DFT results

| Crystal | Case | Functional | Shift in the out-of-plane dipole per cell relative to the pre-step surface (positive toward vacuum, after reaction and loss of any volatile product) [e Å] |
|---|---|---|---|
| H-terminated Ge(110) (one H per surface Ge atom) | etch step (*Ge)(*GeH)GeF2 + HF(g) + HF(g) → (*GeH)GeF3 + *GeH + HF(g) (HF breaking the Ge-Ge back bond, with a second HF as the proton's relay; once the site has reacted with 1 HF), computational cell spanning 1.36 nm² in the surface plane | r²SCAN+rVV10 | -0.38 |